First-principles data

formula; case; method; remark; thermodynamic transition level ε(+2/+1) relative to the β-Ga₂O₃ VBM [eV]
an O vacancy near the interface of amorphous SiO2 on β-Ga2O3(010); 4.3 Å into the amorphous SiO2 from interface 1, at a site bonded to 2 Si; TASK; "one site in one model; a metastable level in HSE06; a nearby site is lower; a lower state of another sort isn't counted; not converged with the cell's size; the same calculation in HSE06 missed its lab check"; 2.33